Simulation summary

Calculations on the initially clean SrO-terminated tetragonal SrTiO₃(001) slab with 5.0 HBr per square nanometre adsorbed (1.21 nm^2 surface supercell) with r²SCAN+rVV10 (remark: a rebuilt layer, which a real surface needn't reach; from a provisional projection) yield a mean Sr–O back-bond ICOHP on the unmodified surface (bonds that stay intact, surface Sr later lifted and bonded to 4 added Br) of -0.74 eV and a mean ICOHP per surviving Sr–O back bond on the modified surface (lifted surface Sr bonded to 4 of the added Br atoms) of -1.13 eV.